First-principles data

NbSnS4 (P2/m, no. 10) / PBEsol / density of states N(E) averaged over approximately EF ± 0.2 eV 0.439 states/eV per atom
Cs2OsBr6 (Fm-3m, no. 225) / MACE-MPA-0 (machine-learned potential) (remark: without LO-TO splitting) / highest phonon wavenumber at q = 0 (without LO–TO splitting) 194 cm-1
Lu2Si3N4O3 (P-421m, no. 113) / PBE (remark: without LO-TO splitting) / highest phonon wavenumber at q = 0 (without LO–TO splitting) 1044 cm-1
cotunnite-type PbF2 / PBEsol / calculated smallest valence-to-conduction band gap at the same k-point 4.451 eV [experiment: PbF2 (cubic, Fm-3m): band gap = 5.0 eV]